According to r2SCAN molecular dynamics, one impact of a neutral 25 eV Ar atom on Mo(110), with half a layer of O in threefold hollows (2×1) (incident along the normal, on a line that passes 0.97 Å from Mo 0.1 Å below the top and 1.70 Å from Mo at the top, slab at 0 K, depths below the host's highest atom, negative above it) (remark: one trajectory, not a mean) has a depth coordinate of the projectile at time 38 fs of -0.88 angstrom, a depth coordinate of the projectile at time 53.2 fs of -1.25 angstrom, a depth coordinate of the projectile at time 65.1 fs of -1.79 angstrom, a depth coordinate of the projectile at time 76.2 fs of -2.36 angstrom, a depth coordinate of the projectile at time 97.8 fs of -3.52 angstrom and a depth coordinate of the projectile at time 108.6 fs of -4.11 angstrom. At the r2SCAN+rVV10 level, the etch step (*O)Si(CH3)3 + HF(g) + HF(g) → (*O)SiF(CH3)2 + CH4(g) + HF(g) (HF replacing CH3, with a second HF as the proton's relay) on α-cristobalite SiO2(101) with mixed OSiMe3/OH termination (2.4 and 2.4 nm⁻², respectively) (1.63 nm² surface cell) shows a ZPVE correction to the activation barrier from the adsorbed state of -0.02 eV, a zero-point correction to the apparent activation barrier, measured from the separated reactants of 0.13 eV, a ΔZPE of co-adsorption of both reactants, pre-reaction of 0.15 eV and a zero-point vibrational energy correction to the overall reaction energy, separated reactants to separated products of 0.03 eV. At the r2SCAN+rVV10 level, an O atom (in C3H9OSi; bonded to Si, and to Hf of the surface) of reacted SiMe3(OH) (split into C3H9OSi (on Hf) and H (on O)) on bare (-111) surface of monoclinic HfO2 (surface coverage 0.76 nm⁻²) (remark: other products may be lower) shows an O–Si bond length of 1.63 angstrom, a d(O–Hf_surf) of 1.99 angstrom and a height h above the top non-H atom of the adsorbate-free slab of 0.6 angstrom. At the HSE06//r2SCAN+rVV10 level, AlN(0001) with every outermost Al singly capped (NH2:NH3 = 3:1), after adsorptive uptake of 2.0 HF nm⁻² (1.00 nm² surface cell) (remark: the polar slab has an unscreened field) shows a ΔE_vac vs. the unmodified surface (referenced to the potential deep in the slab) of 0.03 eV.